| Compound | Space group | Case | Method | Theoretical band-gap energy [eV] | experimental value |
|---|---|---|---|---|---|
| Ga2TeS5 | P1 | - | PBEsol | 1.33 | - |
| ScAgF4 (scandium silver fluoride) | #123 | - | DD-PBE0 | 6.58 | - |
| Zr-Mo-Zn compound ZrMoZn4 | #216 | biaxially strained by +0.5% in the (111) plane | r²SCAN | 0.00 | - |
| Ba2ScAgO4 (barium scandium silver oxide) | #123 | - | HSE06 | 3.18 | - |
| Na2HOCl | P21/m | - | SCAN0 | 6.73 | - |
| Y2NiAg | Amm2 | on the lattice of Y2PtAg | HSE06 | 0.00 | - |
| SrZn2GaSi (strontium zinc gallium silicide) | #107 | - | optB86b-vdW | 0.00 | - |
| BaO9Sn2Sr2Ti | #156 | - | GW (G0W0 from r2SCAN) | 5.02 | - |
| SrMgGe | Pnma | - | HSE06 | 0.38 | - |
| BeCu2GeS4 | #121 | - | r²SCAN | 0.64 | - |
| BeCdZn2S4 (beryllium cadmium zinc sulfide) | #160 | biaxially strained by -3% in the (0001) plane | DSH | 3.11 | - |
| hafnium(IV) selenide | #166 | biaxially strained by +1.5% in the (0001) plane | r2SCAN+rVV10 | 0.91 | unstrained HfSe2 (1T): band gap 1.1 eV (indirect) |